Calculated properties

Within rVV10, NbZrPt₂S₈ (C2/m) is found to have a calculated band gap of 0.0 eV.
Within optPBE-vdW, W3Se4STe (Cm) (at 4 GPa) is found to have a volume of 20 Å³ per atom.
Within r2SCAN, Mg₃PdAu₅Zn₃ (Imm2) is found to have a volume of 16 Å³ per atom.
NbTiMoCo (P4mm) was studied in PET-OMat-S (machine-learned potential), where its bulk modulus equals 176 GPa.
Hf₃ZrPd₄Ge₄ (Pm) (-1% (001) biaxial strain) was studied in HSE06, where its calculated band gap equals 0.0 eV.
Within GFN1-xTB (tight binding), HfTi₄N₅ (Immm) is found to have a volume of 9 Å³ per atom.
Within GFN1-xTB (tight binding), SnGe₅ (P2₁/m) (+1% (001) biaxial strain) is found to have an energy relative to the unstrained cell of 1.791 meV/atom and a mean in-plane stress, positive in tension of 1.128 GPa.
Within rev-vdW-DF2, NiPS₃ (C2/m) (+3% [100] uniaxial strain) (remark: doubtful: the gap is so narrow that the bands may be inverted) is found to have a hole mass (harmonic mean over directions) of 0.748 m_e.
KCN₅O₂ (Cc) (-1.5% (001) biaxial strain) was studied in r2SCAN (remark: doubtful), where its mean electron effective mass equals 5.26 electron masses.
Within r2SCAN, Fr₄CdP₂ (R3̄m) is found to have a formation energy of -0.4 eV per atom.
Sn₆GeSi₅ (P3m1) (-1.5% (112̄0) biaxial strain) was studied in r2SCAN, where its strain normal to the (11-20) plane equals 0.994 %.
Y₃Li₄Ge₄ (Immm) was studied in HSE06, where its formation energy equals -0.8 eV per atom.